Computed values

Compound & Space group & System & Theory & Remark & Result & expt. \\
\hline
Nb2O2F3 & No. 15 & (001) plane strained biaxially by +3% & PET-MAD-S 1.6 (machine-learned potential) & - & energy relative to the unstrained cell 10.09 meV/atom; mean in-plane stress, positive in tension 4.333 GPa & - \\
gallium aluminum phosphide (Ga2AlP3) & No. 119 & - & PET-MAD-S 1.6 (machine-learned potential) & - & volume 20.3 Å³/atom & - \\
vanadium molybdenum nitride (VMo3N4) & No. 164 & (0001) plane strained biaxially by -1% & r2SCAN & - & strain normal to the (0001) plane 0.532 % & - \\
tin sulfide (SnS2) & - & two-dimensional crystal, ε_biax = +0.75% in plane & PBE0@PBE & - & calculated band gap 3.18 eV & - \\
SiGe2N4 & No. 11 & +2.25% [001]/[010] shear strain & PBEsol & - & electron effective mass 0.33 m_e & - \\
InGa2AlS6 & R3 & - & SevenNet-0 (machine-learned potential) & - & bulk modulus 74 GPa & - \\
AgCu7O4 & R-3m & -4.5% uniaxial strain along [1-100] & PBE & - & energy relative to the unstrained cell 2.045 meV/atom; uniaxial stress, positive in tension -0.946 GPa & - \\
SbInP2 & No. 8 & - & PET-OMat-S (machine-learned potential) & - & bulk modulus 30 GPa & - \\
zinc-blende GaN & No. 216 & - & PBE+rVV10L & - & bulk modulus 176 GPa & GaN (wurtzite, P63mc): bulk modulus 195 GPa \\
SnSSe & - & two-dimensional crystal & r2SCAN+D3(BJ) & doubtful & ionization potential 6.36 eV & - \\
RuCo3 & P-6m2 & at 20 GPa & LAK & - & magnetic moment 0.00 μB/atom & - \\
TiW & Pm-3m & +0.5% biaxial strain in the (001) plane & PBE & - & density of states within about 0.2 eV of the Fermi level 1.686 states/eV per atom; mean Fermi velocity 4.423 10⁵ m/s; energy relative to the unstrained cell 0.571 meV/atom; mean in-plane stress, positive in tension 0.948 GPa & - \\